Computed values

With PET-OMat-S (machine-learned potential), we obtain for TaZrN (P4/nmm, No. 129) a volume of 14.9 Å³/atom.
Calculations on wurtzite CdS (P63mc) with MACE-MPA-0+D3(BJ) (machine-learned potential) yield an elastic constant C44 of 10.13 GPa, a Poisson's ratio (Hill average) of 0.405, a longitudinal speed of sound in a polycrystal of 3.866 km/s, a transverse speed of sound in a polycrystal of 1.548 km/s and an elastic Debye temperature of 177.8 K. Experiment gives it a C44 of 15.04 GPa (wurtzite), a Poisson's ratio of 0.38, a longitudinal speed of sound of 4.24 km/s (wurtzite), a transverse speed of sound of 1800 m/s (hexagonal, point group 6mm, single crystal, shear mode) and a Debye temperature of 220 K (wurtzite).
With r2SCAN+D3(BJ)-ATM, we obtain for wurtzite AlP (P63mc) a volume of 20.4 Å³/atom.
With GGA-PBE, we obtain for CoNi3Si8 (Pmmm) (+2% biaxial strain in the (001) plane) a lattice constant a of 3.905 Å, a lattice constant b of 5.509 Å, a lattice constant c of 7.545 Å, a density of 4.703 g/cm³, a mean distance to the nearest neighbour of 2.340 Å and a shortest distance from Si to its first shell of neighbours of 2.320 Å.
With r²SCAN, we obtain for Cd₃Be₃S₅Se (P3m1, No. 156) (uniaxial strain ∥ [0001]: +2%) an electron effective mass of 0.27 m_e.
Calculations on GeS (P63/mmc) with LDA (remark: doubtful: it includes the strain energy of another functional's geometry) yield an energy relative to the Pnma structure of 120.0 meV/atom.
With GW (G₀W₀@LDA), we obtain for wurtzite AlN (P63mc) (+2% biaxial strain in the (0001) plane, other dimensions held) a theoretical band gap of 5.16 eV. In experiments on unstrained AlN (2H, P63mc), the band gap is 6.2 eV (direct).
Calculations on a freestanding sheet of ordered InSe₀.₅S₀.₅ (uniaxial Δa/a_0 = +2.4%, with a the shortest lattice vector) with HSE06@PBE yield a theoretical smallest direct gap of 2.180 eV.
With PW91, we obtain for a freestanding sheet of indium monosulfide (-0.5% equibiaxial in-plane strain) an electron affinity of 3.74 eV.
Calculations on iridium ditelluride (C2/m, No. 12) (+2% (001) biaxial strain, out-of-plane dimension fixed) with TPSS yield a density of states within about 0.2 eV of the Fermi level of 0.227 states/eV per atom.
With PBE+D3(BJ), we obtain for NbPtSe₄ (P2/m, No. 10) a lattice constant a of 5.646 Å, a lattice constant b of 3.624 Å, a lattice constant c of 6.240 Å, a density of 7.856 g/cm³, a mean distance to the nearest neighbour of 2.553 Å and a β of the conventional cell of 90.77 °.
Calculations on PbZnSSe (R3m, No. 160) with vdW-DF-cx (remark: without LO-TO splitting) yield a highest zone-center phonon of 222 cm-1.